Calculated properties

* Li4Sc3Si4 (Immm): PET-OMat-S (machine-learned potential) shear modulus (Hill average) 53.93 GPa, Young's modulus (Hill average) 129.5 GPa, Poisson's ratio (Hill average) 0.201, longitudinal speed of sound in a polycrystal 7.473 km/s, transverse speed of sound in a polycrystal 4.573 km/s, elastic Debye temperature 595.4 K
* Hg3S2Se (P-4m2): Stillinger-Weber (force field) shear modulus (Hill average) 22.13 GPa, Young's modulus (Hill average) 59.35 GPa, elastic constant C11 94.71 GPa, elastic constant C12 40.96 GPa, elastic constant C13 51.08 GPa, elastic constant C33 84.09 GPa
* Sn2AgNi3Sb (Cm): MACE-MPA-0 (machine-learned potential) shear modulus (Hill average) 33.24 GPa, Young's modulus (Hill average) 88.58 GPa, Poisson's ratio (Hill average) 0.332, longitudinal speed of sound in a polycrystal 3.925 km/s, transverse speed of sound in a polycrystal 1.967 km/s, elastic Debye temperature 251.8 K
* Sr2SnIrO6 (C2/m): MACE-MPA-0 (machine-learned potential) shear modulus (Hill average) 46.67 GPa, Young's modulus (Hill average) 126.5 GPa, Poisson's ratio (Hill average) 0.355, longitudinal speed of sound in a polycrystal 5.351 km/s, transverse speed of sound in a polycrystal 2.535 km/s, elastic Debye temperature 358.3 K
* GaFeMn2 (P4/mmm): MACE-MPA-0 (machine-learned potential) shear modulus (Hill average) 55.37 GPa, Young's modulus (Hill average) 145.9 GPa, elastic constant C11 209.8 GPa, elastic constant C12 67.36 GPa, elastic constant C13 125.7 GPa, elastic constant C33 142.2 GPa
* USb2 (Pnma): MACE-MPA-0 (machine-learned potential) shear modulus (Hill average) 32.69 GPa, Young's modulus (Hill average) 85.53 GPa, Poisson's ratio (Hill average) 0.308, longitudinal speed of sound in a polycrystal 3.454 km/s, transverse speed of sound in a polycrystal 1.818 km/s, elastic Debye temperature 201.9 K
* Ni2Co2Fe (R3m): MACE-MPA-0 (machine-learned potential) shear modulus (Hill average) 85.03 GPa, Young's modulus (Hill average) 221.0 GPa, elastic constant C11 324.1 GPa, elastic constant C12 125.3 GPa, elastic constant C13 98.89 GPa, elastic constant C33 360.9 GPa
* HfSnSSe3 (Pm): rVV10 shear modulus (Hill average) 15.48 GPa, Young's modulus (Hill average) 39.41 GPa, Poisson's ratio (Hill average) 0.273
* ordered In0.5Ga1.5NAs (P3m1): PET-OMAD-S (machine-learned potential) shear modulus (Hill average) 38.41 GPa, Young's modulus (Hill average) 101.2 GPa, elastic constant C11 139.7 GPa, elastic constant C12 67.31 GPa, elastic constant C13 59.42 GPa, elastic constant C33 177.9 GPa
* Ir10VNb (C2/m), using the ZrNbIr10 cell parameters: PET-MAD-S 1.6 (machine-learned potential) shear modulus (Hill average) 176.9 GPa, Young's modulus (Hill average) 428.4 GPa, Poisson's ratio (Hill average) 0.210, longitudinal speed of sound in a polycrystal 5.013 km/s, transverse speed of sound in a polycrystal 3.035 km/s, elastic Debye temperature 406.0 K
* Ga5Ba5Ge (P-6m2): PET-OMAD-S (machine-learned potential) shear modulus (Hill average) 18.10 GPa, Young's modulus (Hill average) 45.45 GPa, elastic constant C11 53.82 GPa, elastic constant C12 13.84 GPa, elastic constant C13 18.39 GPa, elastic constant C33 74.28 GPa
* PdMnZr4P2 (Pm): PET-OMat-S (machine-learned potential) shear modulus (Hill average) 49.52 GPa, Young's modulus (Hill average) 132.4 GPa, Poisson's ratio (Hill average) 0.337, longitudinal speed of sound in a polycrystal 5.392 km/s, transverse speed of sound in a polycrystal 2.676 km/s, elastic Debye temperature 343.4 K